DFT results

We ran DFT (r2SCAN) on Sc<sub>6</sub>FeAl<sub>2</sub> (#225) and found that its energy of formation is -0.07 eV/atom. We ran DFT (PBEsol) on pilsenite (Bi<sub>4</sub>Te<sub>3</sub>) and found that its energy of formation is -0.17 eV/atom.